DFT results

monoclinic C3Hf2N4Zr5 in Cm, neutral Zr monovacancy (site 1 of 5), 42 atoms per supercell, pure elements as reference
functional: OFR2
remark: doubtful: it includes the strain energy of another functional's geometry
formation energy: 7.8 eV

hexagonal CaCu6Y2 in P6/mmm, (10-10) surface, thickness t = 6.3 Å
functional: r²SCAN+SOC
workfunction: 3.7 eV

monoclinic Li2Rb2S3TeZn2 in C2
functional: PBE0
calculated E_gap: 3.7 eV

B2 IrAl in Pm-3m
functional: HSE
remark: doubtful
density of states within about 0.4 eV of the Fermi energy: 0.172 states/eV per atom

monoclinic Cu2NiSn4 in C2/m, (010) surface, thickness t = 4.1 Å
functional: vdW-DF2
remark: doubtful: it includes the strain energy of another functional's geometry
surface energy γ: 0.4 J/m^2

Sr3Ca5 in Cmmm
functional: r²SCAN
unit-cell parameter a: 11.46 Å
lattice parameter b: 11.52 Å
c lattice constant: 5.811 Å

andalusite (Al2O5Si), substitutional C on the O site (site 4 of 4), substitution level 1/20
functional: HSE
unit-cell parameter a: 7.852 Å
lattice parameter b: 7.916 Å
c lattice constant: 5.602 Å
⟨d⟩ from the doped site to its 2 NNs: 1.880 Å
lattice volume change on a per-atom basis: 1.894 %

tetragonal CuIn4Mg in I4/mcm
functional: r²SCAN
density of states within about 0.4 eV of the Fermi energy: 0.277 states/eV per atom

trigonal Rb2S4ScY in P-3m1, (11-20) surface, thickness t = 3.9 Å
functional: HSE
calculated E_gap: 3.9 eV

In3N2P in P1, neutral In interstitial, 24-atom cell
functional: GGA-PBEsol
calculated energy of the lowest unoccupied state relative to the highest occupied state: 0.000 eV

monoclinic GaGe7Ti4 in C2, neutral Ti monovacancy (next to 10 Ge), 48 atoms per supercell, pure elements as reference
functional: GGA-PBEsol
formation energy: 2.8 eV

AgCu4Sn in F-43m, Pb substituting for Sn, 1 in 4
functional: LDA
remark: doubtful: it includes the strain energy of another functional's geometry
substitution energy: 0.7 eV

tetragonal Br2Ca3ClP in P4/mmm
functional: vdW-DF2
Voigt–Reuss–Hill shear modulus: 24.89 GPa
Young's modulus (Voigt–Reuss–Hill average): 61.34 GPa
max. Γ phonon freq. (computed cell): 229.8 cm⁻¹
enthalpy of mixing ΔH_mix from the Pm-3m end members Ca3PBr3 and Ca3PCl3: 4.654 meV atom⁻¹
Poisson's ratio (Voigt–Reuss–Hill average): 0.232
longitudinal acoustic velocity (polycrystalline average): 5.064 km s⁻¹

rhombohedral CuLaRhZn in R3m, neutral Rh antisite on the La site, 32 atoms per supercell, pure elements as reference
functional: HSE
remark: doubtful: it includes the strain energy of another functional's geometry
formation energy: 3.1 eV

chalcopyrite AgGaSe2 in I-42d, Cd substituting for Ag, 1 in 10
functional: HSE
calculated max. energy gap near EF: 1.198 eV
calculated energy of the lowest unoccupied state relative to the highest occupied state: 0.000 eV
expt.: undoped AgGaSe2 (I-42d): band gap = 1.81 eV (298 K, direct)

triclinic Sb2Se3Sn6Te in P-1, substitutional S on the Se site (site 2 of 2), substitution level 1/9
functional: GGA-PBEsol
remark: doubtful
substitution energy: 0.1 eV